Computed values

With transition-state theory on rev-vdW-DF2//r2SCAN+rVV10 (no better than guessing on published processes), we obtain for the initial uptake of dicarbonyl(cyclopentadienyl)(ethyl)ruthenium with no inhibitor on WO3 (amorphous, OH: 4.1 nm⁻², W native oxide model) vs SiO2 (amorphous, OH: 4.1 nm⁻²) (precursor at 10 Pa) (remark: this method missed its lab check on sticking probabilities; first steps on ideal surfaces, not a film's selectivity; one patch of a glass that a learned potential made; the slab has a lower form; this approach missed its lab check on selectivity; uptake on SiO2 is rough; uptake on oxidised W may be too low) a log10 of the uptake rate on oxidised W over that on SiO2 (150 °C) of 1.3, a log10 of the uptake rate on oxidised W over that on SiO2 (250 °C) of 1.1 and a log10 of the uptake rate on oxidised W over that on SiO2 (350 °C) of 0.9.